Q: What does PBEsol give for Ge$_2$PdY$_2$ (#127)?
A: The formation enthalpy is -0.96 eV per atom.

Q: What does LDA give for MgTa2S4 (Pnnm) (remark: doubtful: it includes the strain energy of another functional's geometry)?
A: The formation enthalpy is -1.41 eV per atom.